Calculated properties

Q: What does LAK on r²SCAN geometries give for an O atom (bonded to 1 In, 1 Ga and 2 Zn; 2.91 Å from the defect) at an O vacancy holding one H (charge +1; as H on metal; the missing O was bonded to 1 Ga and 2 Zn; nearest metals Ga at 1.7 Å, Zn at 1.8 Å, Zn at 2.4 Å, Zn at 3.3 Å and Zn at 3.4 Å) in underdense amorphous InGaZnO₄ of density 5.53 g/cm³ (remark: such values missed their lab check; a learned potential made the glass)?
A: The nuclear quadrupole coupling constant C_Q of ¹⁷O is 2.48 MHz.